Computed values

SrHfO3 perovskite, (111) film, +2% epitaxial strain, P21/c structure | r2SCAN+rVV10 (remark: not checked against measurements) | share of O in the valence band edge: 0.94 | share of Hf in the conduction band edge: 0.82 | share of Sr in the conduction band edge: 0.14
amorphous InGaZnO4 cooled from the melt at 270 K/ps, In atom (bonded to 6 O at 2.10 to 2.56 Å), non-defective cell, melt-quench realization 1 | r2SCAN with semicore states (remark: such values missed their lab check, which had only other elements; a learned potential made the glass) | quadrupole coupling C_Q of ¹¹⁵In: 201 MHz